monoclinic CuNa$_2$Se$_4$V in No. 5 | DD-r²SCANH with spin-orbit coupling | DD-r2SCANH minimum direct gap minus fundamental gap 0.16 eV
Cu2InGaS4 in I-42m | DD-r²SCANH with spin-orbit coupling | DD-r2SCANH minimum direct gap minus fundamental gap 0.00 eV